First-principles data

Q: What does r²SCAN give for Na2TiNi2S4 (space group C2/m, #12)?
A: The electronic density of states near the Fermi level (within about 0.2 eV) is 0.596 states/eV per atom, the isotropic shear modulus μ (Hill approximation) is 29.36 GPa, the Young's modulus E in the Hill approximation is 76.04 GPa, the νH is 0.295, the polycrystalline longitudinal sound velocity is 5.195 km s⁻¹ and the transverse wave speed cT in a polycrystalline solid is 2.802 km s⁻¹.

Task: estimate the WC result for Sc2ZrZn (space group P4/mmm, #123).
Answer: electronic density of states near the Fermi level (within about 0.2 eV) 1.107 states/eV per atom

Q: What does HSE12 give for NiCu2Sn4(001) surface (space group C2/m, #12) (thickness t = 15.4 Å)?
A: The electronic density of states near the Fermi level (within about 0.2 eV) is 0.289 states/eV per atom.

Task: estimate the BEEF-vdW result for HfW2TiO8(001) surface (space group Immm, #71) (thickness t = 10.3 Å).
Answer: electronic density of states near the Fermi level (within about 0.2 eV) 0.505 states/eV per atom

Q: What does LDA give for V4Fe5Ga(110) surface (space group P4/mmm, #123) (thickness t = 4.0 Å) (remark: doubtful)?
A: The electronic density of states near the Fermi level (within about 0.2 eV) is 1.099 states/eV per atom, the degree of spin polarisation around EF is -30.78 % and the largest atomic spin magnetic moment is 0.990 μ_B.

Task: estimate the r²SCAN result for the (010) surface of Sc6SbSe5 (space group C2/m) (5.8 Å film).
Answer: electronic density of states near the Fermi level (within about 0.2 eV) 0.685 states/eV per atom

Q: What does SG4 give for D024 ZrPt3(0001) surface (thickness t = 11.5 Å)?
A: The electronic density of states near the Fermi level (within about 0.2 eV) is 0.558 states/eV per atom.

Task: estimate the GGA-PBEsol result for Ta2Se3 (space group P21/m).
Answer: electronic density of states near the Fermi level (within about 0.2 eV) 0.378 states/eV per atom

Q: What does MS-PBEl give for the (100) surface of BaIr2As2 (space group I4/mmm) (6.1 Å film)?
A: The electronic density of states near the Fermi level (within about 0.2 eV) is 0.501 states/eV per atom.

Q: What does HSE give for TaMo2C (space group P6_3/mmc, #194)?
A: The electronic density of states near the Fermi level (within about 0.2 eV) is 0.570 states/eV per atom.

Q: What does HSE give for Pd5Te2(100) surface (space group C2/m, #12) (thickness t = 12.4 Å) (remark: doubtful: the cells may differ in a second way, such as a distortion that only some of them made, so their differences needn't come from the stated change)?
A: The electronic density of states near the Fermi level (within about 0.2 eV) is 0.469 states/eV per atom.

Q: What does HISS give for Ta4Nb5Rh (space group P4/mmm, #123)?
A: The electronic density of states near the Fermi level (within about 0.2 eV) is 0.896 states/eV per atom.

Task: estimate the r²SCAN result for YSc4Hf(010) surface (space group Amm2, #38) (thickness t = 9.8 Å).
Answer: electronic density of states near the Fermi level (within about 0.2 eV) 1.426 states/eV per atom

Task: estimate the HSE03 result for ScAgZn2(110) surface (space group F-43m, #216) (thickness t = 11.3 Å) (remark: doubtful).
Answer: electronic density of states near the Fermi level (within about 0.2 eV) 0.431 states/eV per atom

Task: estimate the HSE result for Ba6IrPt (space group R-3, #148).
Answer: electronic density of states near the Fermi level (within about 0.2 eV) 0.815 states/eV per atom

Q: What does HSE12s give for TiNb3C2P2(11-20) surface (space group P3m1, #156) (thickness t = 8.1 Å)?
A: The electronic density of states near the Fermi level (within about 0.2 eV) is 0.406 states/eV per atom.